* Hg5Te4Se [R3m]: HSE06 with spin-orbit coupling separation of the Weyl points nearest the Fermi level by HSE06 0.00 Å⁻¹, log10 of the conduction electrons per cm³ at 300 K by HSE06 18.3